DFT results

La12AlSi5 in Immm by DFT-r2SCAN -> shear modulus 22.2 GPa, Young's modulus (Y) 56.7 GPa, transverse contraction ratio 0.28, ρ_calc 5.57 g/cm³, bulk modulus B 42.7 GPa, universal anisotropy index A^U 0.17
Ag2MgInSe4 in I-4 by r2SCAN+rVV10 -> orbital-resolved DOS at EF for Ag 4d (eV⁻¹ per Ag atom) 0.70, orbital-resolved DOS at EF for In 5s (eV⁻¹ per In atom) 0.010, orbital-resolved DOS at EF for In 5p (eV⁻¹ per In atom) 0.057, orbital-resolved DOS at EF for Se 4p (eV⁻¹ per Se atom) 1.15
Sc₂Ir₂Ga₃Ge in Cm by DFT-r2SCAN -> CIELAB lightness 76, CIELAB red-green coordinate a* 6, b* 3, chroma in the CIE L*a*b* colour space 7
La2PtP2 in P63/mmc by DFT-r2SCAN -> shear modulus 44.8 GPa, Young's modulus (Y) 117 GPa, transverse contraction ratio 0.31, ρ_calc 7.45 g/cm³, bulk modulus B 101 GPa, universal anisotropy index A^U 0.10
La₃Mg₂Ni₄ in C2/m by DFT-r2SCAN -> interband part of Im ε(ω) at a photon energy of 0.5 eV 70, interband part of Im ε(ω) at a photon energy of 0.75 eV 55, interband part of Im ε(ω) at a photon energy of 1 eV 42, interband part of Im ε(ω) at a photon energy of 1.25 eV 34, interband part of Im ε(ω) at a photon energy of 1.5 eV 27, interband part of Im ε(ω) at a photon energy of 2 eV 19
La₄Sb₂AsP in P2/m by r2SCAN+rVV10 (remark: metallic, and in good metals electrons carry most of the heat) -> ratio of bulk modulus to shear modulus 1.69, longitudinal sound velocity 4.42 km s⁻¹, vt 2.55 km s⁻¹, average sound speed v_avg 2.83 km s⁻¹, TD 266 K, minimum lattice thermal conductivity 0.53 W m⁻¹ K⁻¹
CsRb₃Mg₂Sn₂ in Pm by DFT-r2SCAN -> hole mass along an axis tilted 11° from [10−1] 0.99 m_e, hole effective mass along [010] 2.4 m_e, hole mass along an axis tilted 13° from [101] 5.0 m_e
ZrAu₃Zn₆ in P2₁/m by DFT-r2SCAN -> plasma frequency 3.03 eV, root mean square (RMS) electron velocity on the Fermi surface 4.20 ×10⁵ m/s, ρ0 × λ 24.7 ×10⁻¹⁶ Ω m², plasma frequency along the direction where it is lowest 2.57 eV, maximum Drude plasma frequency 3.69 eV, ρλ product along the best axis 17.7 ×10⁻¹⁶ Ω m²
Ba₃Sr₃Sb₂N₂ in P6₃/mmc by r2SCAN+rVV10 shifted to the HSE06 gap -> theoretical blueshift of the absorption onset from the bandgap 0.17 eV, direct optical absorption onset E_onset at 10 μm⁻¹ 2.15 eV, optical absorption coefficient for vertical transitions at a wavelength of 589 nm 9.1 per μm, limiting efficiency of a 0.5-micrometre-thick solar cell based on the direct absorption spectrum 29.1 %
ZnAsF5 in C2/c by DFT-r2SCAN -> ratio of bulk modulus to shear modulus 1.59, longitudinal sound velocity 3.30 km s⁻¹, vt 1.93 km s⁻¹, average sound speed v_avg 2.14 km s⁻¹, TD 269 K, minimum lattice thermal conductivity 0.71 W m⁻¹ K⁻¹
AuInZrTe₃ in P2₁/m by r2SCAN with spin–orbit coupling -> spin splitting of the valence band 0.00 meV, valence-band spin-splitting constant 0.00 eV Å, conduction-band spin splitting 0.00 meV, SOC-induced spin-splitting parameter α (conduction band) 0.00 eV Å
C₂₆H₁₈F₈N₄O₈ in P-1 by r2SCAN+rVV10 shifted to the HSE06 gap -> direct optical absorption onset E_onset at 1 μm⁻¹ 4.41 eV, theoretical blueshift of the absorption onset from the bandgap 0.06 eV, direct optical absorption onset E_onset at 10 μm⁻¹ 4.62 eV, optical absorption coefficient for vertical transitions at a wavelength of 589 nm 0.00 per μm, limiting efficiency of a 0.5-micrometre-thick solar cell based on the direct absorption spectrum 0.0 %